Q: What does PET-OMAD-S (machine-learned potential) give for TaSiC2 (space group R3m)?
A: The bulk modulus is 205 GPa.

Q: What does PET-MAD-S 1.6 (machine-learned potential) give for Ta2TiCN2 (space group P-6m2)?
A: The bulk modulus is 254 GPa.

Task: estimate the DFT (PBEsol) result for half-Heusler magnesium silver antimonide.
Answer: bulk modulus 67 GPa

Task: estimate the PET-OMAD-S (machine-learned potential) result for sodium scandium indium sulfide (Na3ScIn2S6) (space group C2/m).
Answer: bulk modulus 50 GPa